DFT results

crystal; symmetry; theory; remark; MgHfZn2–MgHfCd2 mixing energy (P4/mmm endmembers as reference) [meV atom⁻¹]
Mg2Hf2ZnCd3; Fmmm; BLYP; doubtful: it includes the strain energy of another functional's geometry; 20.50
Mg2Hf2Zn3Cd; Fmmm; BLYP; doubtful: it includes the strain energy of another functional's geometry; 23.40